First-principles data

Task: estimate the DFT-PBEsol result for ZnF2 in P6222.
Answer: reciprocal of the direction-averaged inverse hole effective mass 1.988 m_0

Task: estimate the DFT-PBEsol result for P substituting for S in O3-type NaCrS2 in R-3m (12.5% P).
Answer: net spin magnetic moment per cell 11 μB and largest single-site spin moment (m$_{max}$) 2.860 μB

Task: estimate the DFT-HSE06 result for the (11-20) surface of LuF3 in P-3m1 (5.8 Å film).
Answer: calculated direct band gap 8.413 eV

Q: What does PET-MAD-S 1.6 (machine-learned potential) give for Cd substituting for Cu in Pt3CuAl4 in R3 (1 in 4)?
A: The substitutional energy is 1.14 eV.

Q: What does DFT-PBEsol give for LiY3S3Te2 in P-62m?
A: The volume is 37.5 Å³/atom.

Q: What does DFT (LDA) give for the (001) surface of MgZnO2 in I41/amd (8.6 Å film)?
A: The calculated bandgap is 1.17 eV.
In the lab, Mg0.5Zn0.5O (alloy) shows a band gap of 4.5 eV (film).

Task: estimate the DFT-r2SCAN result for the (110) surface of stishovite (SiO2) in P42/mnm (12.0 Å film).
Answer: EA 3.46 eV
Experimentally, SiO2 (amorphous) has an electron affinity of 0.9 eV (300 K, approximate).

Q: What does SCAN give for a substitutional Cl impurity at the N site ($\mathrm{Cl_{N}}$) (site 3 of 4) in tantalum zirconium nitride Ta$_2$ZrN$_3$ in P$\bar{6}$m2, no. 187 (16.7% Cl substitution)?
A: The near-Fermi-level density of states (DOS, window half-width ≈ 0.4 eV) is 0.535 states/eV per atom.

Q: What does MACE-MPA-0 (machine-learned potential) give for a substitutional Ge impurity at the N site ($\mathrm{Ge_{N}}$) (site 1 of 6) in gallium aluminum nitride Ga$_5$AlN$_6$ in P3m1, no. 156 (1-in-24 replacement)?
A: The substitutional energy is 5.08 eV.

Task: estimate the DFT-PBEsol result for intermetallic Ti$_4$Pt$_4$Sn$_3$Pb in P$\bar{4}$3m, no. 215.
Answer: volume 19.7 Å³/atom

Q: What does DFT-PBEsol give for Ba$_2$OI$_2$ in Ibam, no. 72?
A: The calculated largest energy gap near the Fermi level is 2.996 eV and the calculated HOMO-LUMO gap is 2.996 eV.

Q: What does DFT-HSE06 give for the (0001) face of beta-silicon nitride (5.8 Å slab)?
A: The calculated bandgap is 3.61 eV.
Experiment gives bulk Si3N4 (amorphous) a band gap of 5.0 eV (approximate value).

Q: What does HSE06@PBE give for a substitutional C impurity at the N site ($\mathrm{C_{N}}$) (site 1 of 8) in ordered Sn$_{1.5}$Ge$_{1.5}$N$_4$ in Pm, no. 6 (6.25% C substitution)?
A: The calculated largest energy gap near the Fermi level is 1.640 eV, the calculated HOMO-LUMO gap is 1.640 eV, the net spin magnetic moment per cell is 1 μB and the largest single-site spin moment (m$_{max}$) is 0.235 μB.

Task: estimate the PET-OMat-S (machine-learned potential) result for intermetallic Fe$_3$PtPd$_2$ in P4/mmm, no. 123.
Answer: volume 13.9 Å³/atom

Task: estimate the PBEsol+U result for the barium niobium titanium oxide Ba$_2$NbTiO$_6$ in P4/mmm, no. 123.
Answer: near-Fermi-level density of states (DOS, window half-width ≈ 0.4 eV) 0.200 states/eV per atom

Task: estimate the DFT-PBEsol result for the (110) face of lanthanum diantimonide in Cmce, no. 64 (6.7 Å slab) (remark: doubtful: it includes the strain energy of another functional's geometry).
Answer: surface energy σ 0.78 J m⁻²